First-principles data

LDA run on AsGaILi [R3m] (remark: doubtful) finished: orientationally averaged electronic relative permittivity εr,∞ = 11.03
GGA-PBEsol run on Al3GaP3As [Amm2] (remark: doubtful) finished: orientationally averaged electronic relative permittivity εr,∞ = 9.281, polarization-averaged long-wavelength refractive index = 3.046
GGA-PBE run on TiO2 [P3221] finished: orientationally averaged electronic relative permittivity εr,∞ = 3.658, polarization-averaged long-wavelength refractive index = 1.913, birefringence (ne − no) = 0.036 [experimental value: TiO2 (anatase, I41/amd): refractive index 2.52; TiO2 (rutile, P42/mnm): electronic permittivity 7.37 (weighted mean over directions), size of the birefringence 0.287 (visible)]
GGA-PBE run on CsF6GeRb [F-43m] finished: orientationally averaged electronic relative permittivity εr,∞ = 1.977, polarization-averaged long-wavelength refractive index = 1.406, birefringence (ne − no) = 0.000
GGA-PBEsol run on SnGe3O8 [C2] finished: orientationally averaged electronic relative permittivity εr,∞ = 3.186, polarization-averaged long-wavelength refractive index = 1.785
GGA-PBE run on scandium aluminate (ScAlO3) [R-3c] finished: orientationally averaged electronic relative permittivity εr,∞ = 4.590, polarization-averaged long-wavelength refractive index = 2.142, birefringence (ne − no) = -0.087
GGA-PBEsol run on Na2CO3 [C2/m] finished: orientationally averaged electronic relative permittivity εr,∞ = 2.376, polarization-averaged long-wavelength refractive index = 1.542 [experimental value: refractive index 1.535 (powder)]
PBE+D3(BJ) run on ZrCl4 [P2/c] finished: orientationally averaged electronic relative permittivity εr,∞ = 3.372
PBE+D3(BJ) run on AlAsBN [P-6m2] (remark: doubtful) finished: orientationally averaged electronic relative permittivity εr,∞ = 12.49, polarization-averaged long-wavelength refractive index = 3.534
GGA-PBEsol run on ordered Na0.75Li0.25NbO3 [C2] finished: orientationally averaged electronic relative permittivity εr,∞ = 3.913, polarization-averaged long-wavelength refractive index = 1.978
GGA-PBEsol run on ordered Cd0.25Mg0.75O [Pm] finished: orientationally averaged electronic relative permittivity εr,∞ = 3.610, polarization-averaged long-wavelength refractive index = 1.900
GGA-PBEsol run on ordered ScAl0.5In0.5O3 [R3] finished: orientationally averaged electronic relative permittivity εr,∞ = 4.474, polarization-averaged long-wavelength refractive index = 2.115, birefringence (ne − no) = -0.059
PBE+D3(BJ) run on PbSiN2 [P3m1] (remark: doubtful) finished: orientationally averaged electronic relative permittivity εr,∞ = 7.863
r²SCAN run on Cl3Cs2F3Pt [Fmm2] finished: orientationally averaged electronic relative permittivity εr,∞ = 2.638, polarization-averaged long-wavelength refractive index = 1.624
GGA-PBE run on ordered Hf0.25Zr0.25Ti0.5O2 [Imm2] finished: orientationally averaged electronic relative permittivity εr,∞ = 6.237, polarization-averaged long-wavelength refractive index = 2.497
GGA-PBE run on HfTi3O8 [I-42m] finished: orientationally averaged electronic relative permittivity εr,∞ = 6.961, polarization-averaged long-wavelength refractive index = 2.638, birefringence (ne − no) = -0.365